Calculated properties

At the transition-state theory on RPBE with r2SCAN+rVV10's prefactor level, an isolated Cu adatom on strained Al(111) (in-plane εxx = εyy = −1.5%) (remark: not checked against measurements; only a scale, as the barrier is under 3 kT) shows a per-path rate constant for hopping in the lowest-barrier direction at 25 °C of 4.5e+11 s⁻¹, a per-path rate constant for hopping in the lowest-barrier direction at 100 °C of 6.2e+11 s⁻¹, a per-path rate constant for hopping in the lowest-barrier direction at 250 °C of 9e+11 s⁻¹ and a per-path rate constant for hopping in the lowest-barrier direction at 400 °C of 1.1e+12 s⁻¹.